Calculated properties

Within r²SCAN, rock-salt yttrium monoselenide (Fm-3m) ((001) in-plane biaxial strain of +1.2%) is found to have a lowest zone-center optical phonon frequency (negative if imaginary) of 191.5 1/cm.
CaNi2Ag (I4_1/amd) was studied in GGA-PBE, where its largest local magnetic moment (spin contribution) equals 0.000 μB.
FeSi-type cobalt monogermanide (+3.6% shear deformation between [001] and [110]) was studied in GGA-PBEsol, where its strain-induced change in total energy equals 4.655 meV per atom and its shear stress equals 3.441 GPa.
Within GGA-PBE, ordered Mg0.2Cd0.4Zn0.4O (R3m) is found to have a calculated VBM–CBM gap of 0.15 eV.
ordered Ba0.5Sr0.5TiO3 (Cm) was studied in WC (remark: doubtful), where its reciprocal of the direction-averaged inverse hole effective mass equals 1.146 m0.
TaWCSi (C2/m) was studied in SCAN, where its cell volume per atom equals 12.8 Å³ per atom.
Within GGA-PBEsol, ordered Hf0.25Zr0.75C (Pm-3m) (under uniaxial strain of -1% in the [111] direction) is found to have a density of states within about 0.2 eV of the Fermi energy of 0.132 states/eV per atom, a strain-induced change in total energy of 1.654 meV per atom and a uniaxial stress (tension positive) of -3.948 GPa.
cubic BaTiO3 (Pm-3m) was studied in vdW-DF-C09 (remark: doubtful), where its reciprocal of the direction-averaged inverse hole effective mass equals 1.105 m0.